cubic GeTa(001) surface (space group No. 198), d_slab = 5.1 Å
functional: r²SCAN+SOC
workfunction: 4.06 eV

triclinic Nb2O5 (space group No. 2), Ge atom occupying a Nb lattice site, substitution level 1/8
functional: HSE
calculated largest eigenvalue gap in the neighborhood of the Fermi level: 2.917 eV
calculated E_LUMO − E_HOMO: 2.917 eV
net spin magnetic moment per cell: 1 μB
largest local magnetic moment (spin contribution): 0.820 μB
measured: undoped Nb2O5 (amorphous): band gap 3.4 eV